Calculated properties

The etch step (*Ge)GeH3 + *Ge-H → *Ge + *Ge + GeH4(g) (GeH4 leaving, with a neighbour's H; once the site has reacted with 2 H2) on H/Ge(100)-(2×1) with H-Ge-Ge-H dimers (simulation cell of 1.28 nm²) was studied in HSE06-D3(BJ)//r²SCAN+rVV10 with a ωB97M-V cluster correction (remark: r2SCAN+rVV10 missed its lab check on desorption; may include the relief of strain in an etched pit), where its reaction energy (to the separated products) equals 1.80 eV and its desorption energy of the gaseous product equals 0.36 eV.

aqueous-phase [Ni(C2H4NO2)3]− (octahedral, triplet, ligand bound by 3 amine N and 3 carboxyl O; ligand, in any protonation state: glycinate) was studied in ωB97M-V/SMD//B3LYP-D4 with no outer waters, where its intrinsic atomic orbital charge on Ni equals 1.32 e, its mean intrinsic atomic orbital charge per glycinate ligand equals -0.77 e, its intrinsic atomic orbital charge on the most positive H equals 0.327 e and its spin population on Ni equals 1.72.

Within LDA, a bilayer of SnSSe (Se-Sn-S from the bottom) on SnSSe (S-Sn-Se from the bottom) in AbC AbC stacking (sites lettered from the bottom, anions in capitals) (remark: not checked against measurements) is found to have a valence band maximum relative to the vacuum above of -6.362 eV and a conduction band minimum relative to the vacuum above of -5.631 eV.

Sn at the Σ11(113)[1-10] STGB in bcc Mo (1.01 at/nm² of solute) was studied in RPBE (remark: the same calculation in r2SCAN missed its lab check), where its segregation energy from its most stable site in bulk Mo (negative if bound) (most stable site) equals -1.27 eV.

H3O⁺-mediated Si–O bond hydrolysis in Si(OSiH3)(OH)2–OSiH3 (SiO2 cluster model) in aqueous solution (1 extra explicit H2O, etchant concentration 1 mol/L, stepwise via adduct) was studied in DLPNO-CCSD(T)/CBS//B3LYP-D4 plus ωB97M-V/SMD solvation (remark: this method missed its lab check; the change with temperature is unreliable; with so few waters the barrier may be far off), where its log10 of the Eyring rate per bond in s⁻¹ (80 °C, 1 mol/L of etchant) equals -0.8 and its log10 of the Eyring rate per bond in s⁻¹ (160 °C, 1 mol/L of etchant) equals 0.2.

the acid dissociation [Fe(CH3N5)2(OH)2(H2O)2]⁺ ⇌ [Fe(CH2N5)(CH3N5)(OH)2(H2O)2] + H⁺ in water (ligand, in any protonation state: 5-aminotetrazolate) was studied in ωB97M-V/C-PCM//B3LYP-D4 with no outer waters and a literature proton hydration energy (remark: the same calculation in ωB97M-V/SMD missed its lab check), where its pKa at 25 °C equals 2.8.

An O atom (bonded to 1 In, 1 Ga and 1 Zn at 1.85 to 2.17 Å) in amorphous In-Ga-Zn-O (In:Ga:Zn = 3:2:1) (quenched, defect-free, sample ID 4) was studied in r²SCAN (remark: such values missed their lab check; a learned potential made the glass), where its quadrupole coupling C_Q of ¹⁷O equals 5.57 MHz and its field-gradient asymmetry η equals 0.44.

Within HSE06//r²SCAN+rVV10, the (0001) surface of AlN, three quarters of its topmost aluminum atoms capped by NH2 and the remainder by NH3, after exchanging 9.0 NH2 per square nanometer for bromine (surface area of 1.00 nm² per cell) (remark: a rebuilt layer, which a real surface needn't reach; the polar slab has an unscreened field) is found to have a shift of the vacuum level from the unmodified surface (against the potential deep in the slab) of 3.23 eV.

CoSi2(111) with an Si-Co-Si surface trilayer, originally bare, with an adsorbed S density of 12.8 atoms nm⁻² (surface area of 1.10 nm² per cell) was studied in r²SCAN+rVV10 (remark: a rebuilt layer, which a real surface needn't reach), where its number of broken back bonds in the cell equals 12.

Mo migration by the vacancy mechanism in OsAl in Pm-3m (starting from Mo on Os's site and a vacancy of Os, whose lowest pair has Mo moved to Al's site) was studied in r²SCAN (remark: not checked against measurements; an upper bound; activation energies built on it missed their lab check), where its migration barrier (in all three dimensions) equals 3.27 eV and its top of the highest hop in which the guest moves (above the lowest guest-vacancy pair) equals 2.13 eV.

Within RPBE//r²SCAN+rVV10, the reaction O-H* + PCl3 → O-PCl2* + HCl (first ligand exchange) on (-111) surface of monoclinic HfO2, hydroxylated with 2.3 terminal and 2.3 bridging OH per nm² (in-plane supercell area of 1.31 nm²) (remark: r2SCAN+rVV10 missed its lab check on barriers; the barrier may be largely the molecule's release from another site; the saddle covers only part of the step) is found to have an activation barrier (from the adsorbed state) of 0.73 eV, a transition-state energy (relative to the separated reactants) of 1.07 eV and an overall barrier (largest rise from any state to a later one, desorption included) of 1.07 eV.

the reaction SiH3Cl* → SiH2Cl* + H* on Si-terminated MnP-type RhSi(011) (axes b < a < c) precovered with 8.8 Cl per nm² (in-plane cell area 1.58 nm²) was studied in r²SCAN+rVV10//rev-vdW-DF2 (remark: the same calculation in rev-vdW-DF2 missed its lab check on clean surfaces' barriers; it binds differently on the clean surface), where its energy of the transition state less that on the clean surface, both relative to the gas equals 0.77 eV.

aluminum vacancy (V_Al) in the vicinity of the Al2O3/Al0.25Ga0.75N(0001) interface (in Al0.25Ga0.75N, 4.1 Å from interface 2 (Al0.25Ga0.75N (000-1), N face, against Al2O3), 4 N neighbours) was studied in HSE06 (remark: one site in one model), where its net spin moment (charge state -2) equals 1 μB, its shortest distance across the vacancy, N-N (charge state -2) equals 3.50 Å and its largest Hirshfeld spin of one atom, on N (charge state -2) equals 0.75 μB.

solid Pd(C12H28NP2Te2)2 (C12H28NP2Te2 has SMILES CC(C)P(=[Te])(N=P([Te-])(C(C)C)C(C)C)C(C)C) (molecular crystal, space group P-1, Z = 1 in the primitive cell) was studied in PBE0-D4//rev-vdW-DF2 (remark: the same calculation in rev-vdW-DF2 missed its lab check on differences between like compounds; melting and decomposition are ignored; this method overstates metal-organics' vapor pressures, on average over tenfold; a very soft mode may overstate the entropy and pressure), where its log10 of the vapor pressure in Pa (25 °C) equals -15.2, its log10 of the vapor pressure in Pa (350 °C) equals 3.1, its log10 of the vapor pressure in Pa (400 °C) equals 4.3, its log10 of the vapor pressure in Pa (450 °C) equals 5.3 and its sublimation temperature at a vapor pressure of 1 Torr equals 589 K.

Within RPBE, Cu replacing Al at the coincidence heterointerface of NiAl(110) and the Ta-terminated (0001) face of WC-prototype TaN (area per solute 1.51 nm², supercell with 13:20 surface cells, rotation angle 16.1°, in-plane strains in TaN of 1.5% and -0.6%) (remark: not checked against measurements; an idealized interface, with no sites tried inside the TaN) is found to have a segregation energy from a substitutional site in bulk NiAl (negative if bound) (most stable site) of -0.47 eV.

Within r²SCAN+rVV10//rev-vdW-DF2, the reaction Ni(CH2CHCH2)* → Ni(CH2CCH2)* + H* on Ni-terminated δ-Ni2Si(100) (axes b < a < c) precovered with 8.6 SiCl per nm² (in-plane cell area 1.05 nm²) (remark: the same calculation in rev-vdW-DF2 missed its lab check on clean surfaces' barriers; the layer rearranges into a lower form than its reference; the layer has a lower arrangement that the search missed; counts from the reactant's rearranged layer; the top may be too high, as its layer is in a higher form than the reactant's; a lower path may have been missed; no saddle, and the path may rise further) is found to have an energy of the proposed path's top above the adsorbed reactant of 2.93 eV.